compound; space group; case; functional; minimum K–Te interatomic distance in charge state +1 [Å]
rhombohedral Sb2Te3; R-3m; K interstitial; HSE06; 3.16